Computed values

Q: What does r²SCAN+rVV10 give for Si_Li in trigonal LiNbO3 (x_Si = 12.5%)?
A: The total spin magnetic moment of the cell is 3 μ_B and the largest local magnetic moment (spin contribution) is 0.268 μ_B.

Q: What does r²SCAN+rVV10 give for Ta substituting for Si (site 3 of 4) in HfSi2C3 (P3m1) (1 in 16)?
A: The total spin magnetic moment of the cell is 1 μ_B.

Task: estimate the PBEsol result for Pt_Zn in ZnSe (on 1 of 16 sublattice sites).
Answer: total spin magnetic moment of the cell 1.998 μ_B and largest local magnetic moment (spin contribution) 0.719 μ_B

Q: What does PBEsol give for neutral V_Sr in SrPbCdO2Cl2 (Cm, No. 8) (28-atom supercell) (remark: doubtful: the moment doesn't fit the electron count, so bands are partly filled on this k-mesh)?
A: The total spin magnetic moment of the cell is 1.863 μ_B and the largest local magnetic moment (spin contribution) is 0.307 μ_B.

Q: What does PBEsol give for neutral V_O (site 3 of 4) in NaNpCO5 (Pmn21, No. 31) (32-atom supercell)?
A: The total spin magnetic moment of the cell is 10 μ_B.

Q: What does PBEsol give for neutral V_O (next to 2 In and 1 Sb) in MoIn2SbO8 (Cmmm, No. 65) (24-atom supercell) (remark: not the ground state; doubtful: the moment doesn't fit the electron count, so bands are partly filled on this k-mesh)?
A: The total spin magnetic moment of the cell is 1.437 μ_B and the largest local magnetic moment (spin contribution) is 0.370 μ_B.

Q: What does vdW-DF give for neutral V_Ba in Ba2CN2Br2 (C2/m, No. 12) (28-atom supercell)?
A: The total spin magnetic moment of the cell is 2 μ_B and the largest local magnetic moment (spin contribution) is 0.401 μ_B.

Q: What does r²SCAN+D3(BJ) give for O_F (site 1 of 2) in MgMoF6 (C2/m, No. 12) (on 1 of 24 sublattice sites)?
A: The total spin magnetic moment of the cell is 7 μ_B and the largest local magnetic moment (spin contribution) is 1.261 μ_B.

Q: What does PBEsol+SOC give for neutral H_i in MgZnGa2Al2O8 (Imm2, No. 44) (28-atom supercell)?
A: The total spin magnetic moment of the cell is 1 μ_B, the largest local magnetic moment (spin contribution) is 0.293 μ_B and the maximum absolute local orbital moment is 0.003 μ_B.

Task: estimate the PBEsol result for Y_Ti in ilmenite NiTiO3 (R-3, No. 148) (on 1 of 8 sublattice sites) (remark: not the ground state).
Answer: total spin magnetic moment of the cell 15 μ_B and largest local magnetic moment (spin contribution) 1.490 μ_B

Task: estimate the PBEsol result for S_I (site 2 of 4) in RaI4 (P-1, No. 2) (on 1 of 24 sublattice sites).
Answer: total spin magnetic moment of the cell 0.998 μ_B and largest local magnetic moment (spin contribution) 0.268 μ_B

Q: What does PBEsol give for Cu_Si in Lu2SiO5 (P21/c, No. 14) (on 1 of 4 sublattice sites)?
A: The total spin magnetic moment of the cell is 3 μ_B and the largest local magnetic moment (spin contribution) is 0.960 μ_B.

Q: What does HISS give for Y_Sr (9-fold site) in Sr2CuFeO3S (P4/nmm, No. 129) (x_Y = 25%)?
A: The total spin magnetic moment of the cell is 9 μ_B and the largest local magnetic moment (spin contribution) is 3.954 μ_B.

Q: What does r²SCAN+rVV10 give for Re substituting for Se in β-indium monoselenide (P63/mmc) (25% Re-doped) (remark: doubtful)?
A: The total spin magnetic moment of the cell is 0.449 μ_B and the largest local magnetic moment (spin contribution) is 0.114 μ_B.

Task: estimate the r2SCAN result for Ru substituting for Sn in Ruddlesden-Popper Ba2SnO4 (I4/mmm) (1 in 5).
Answer: total spin magnetic moment of the cell 2 μ_B and largest local magnetic moment (spin contribution) 1.242 μ_B

Q: What does rSCAN give for Cu substituting for Mn in Cs2MnCl4 (C2/m) (1 in 4)?
A: The total spin magnetic moment of the cell is 4 μ_B and the largest local magnetic moment (spin contribution) is 4.396 μ_B.

Q: What does r²SCAN+D4 give for As substituting for Te in Rb2KTeH (P4/mmm) (1 in 8)?
A: The total spin magnetic moment of the cell is 1 μ_B and the largest local magnetic moment (spin contribution) is 0.784 μ_B.

Task: estimate the r2SCAN result for Mg_In in InGaZnO4 (Cmcm, No. 63) (on 1 of 4 sublattice sites) (remark: doubtful).
Answer: total spin magnetic moment of the cell 0.289 μ_B and largest local magnetic moment (spin contribution) 0.173 μ_B

Task: estimate the HISS result for neutral Vac_O (next to 1 Mo and 1 V) in VNbMo2O10 (P4mm, No. 99) (28-atom supercell).
Answer: total spin magnetic moment of the cell 4 μ_B and largest local magnetic moment (spin contribution) 1.504 μ_B

Task: estimate the MS-PBEl result for W_V (7-fold site) in NiV2O6 (Amm2, No. 38) (on 1 of 8 sublattice sites).
Answer: total spin magnetic moment of the cell 7 μ_B and largest local magnetic moment (spin contribution) 1.643 μ_B

Task: estimate the PBEsol result for O_F (site 1 of 3) in CaTiF5 (C2/c, No. 15) (on 1 of 20 sublattice sites).
Answer: total spin magnetic moment of the cell 3 μ_B and largest local magnetic moment (spin contribution) 0.706 μ_B

Task: estimate the SOGGA11 result for P substituting for O (next to 2 Ca and 3 In) in CaIn2O4 (Cmcm) (1 in 16).
Answer: total spin magnetic moment of the cell 0.998 μ_B and largest local magnetic moment (spin contribution) 0.255 μ_B

Q: What does MS0 give for neutral V_Mg (site 3 of 3) in SrMg3SnN4 (Cm, No. 8) (27-atom supercell)?
A: The total spin magnetic moment of the cell is 2 μ_B and the largest local magnetic moment (spin contribution) is 0.520 μ_B.

Q: What does r²SCAN+D3(BJ) give for Nb substituting for Sn (site 2 of 3) in HfSn3S8 (Pm) (1 in 6) (remark: doubtful)?
A: The total spin magnetic moment of the cell is 0.333 μ_B and the largest local magnetic moment (spin contribution) is 0.195 μ_B.